DFT results

Within optB88-vdW, Au [Fm-3m] is found to have a N(E) within ~0.4 eV of EF of 0.282 states/eV per atom.